Computed values

According to r2SCAN meta-GGA, orthorhombic Sn2Al2Y in Cmcm has an interband ε2 (3 eV) of 14 and an interband ε2 (5 eV) of 4.8.
At the r2SCAN+U level, rhombohedral Mn3Cu3O8 in R-3m shows a site moments (Mn) of 3.14 μB.
According to r2SCAN meta-GGA, RbCdPO4 in P21/m has an electron density of states mass of 0.51 m_e, an effective density of conduction states at 300 K of 9.3e+18 per cm³, a distance to the next conduction band of 2.27 eV, a hole mass of 7.1 m_e, a hole density of states mass of 11 m_e and an effective density of valence states at 300 K of 9.6e+20 per cm³.
At the r2SCAN+rVV10 level, orthorhombic AgGdTlTe3 in Cmcm shows a states at Fermi level with spin-orbit coupling of 0.43 per eV per atom.
At the r2SCAN meta-GGA level, orthorhombic RhNi14Co in Amm2 shows a states at the Fermi level of 1.12 per eV per atom.
At the r2SCAN meta-GGA level, tetragonal Sn4AuAg3Ba2 in P-4m2 shows a states at Fermi level with spin-orbit coupling of 0.45 per eV per atom.
According to r2SCAN meta-GGA, Zr12Co6In in Im-3 has a permittivity at 633 nm (ε1) of 2.3 and a permittivity at 633 nm (ε2) of 23.
At the r2SCAN+rVV10 shifted to the HSE06 gap level, monoclinic C12H10MgO5S in C2/c shows a refractive index at long wavelengths of 1.74, an electronic permittivity of 3.02, a refractive index at 589 nm of 1.79, a birefringence at long wavelengths of 0.157, a birefringence at 589 nm of 0.188 and a Abbe number of 18.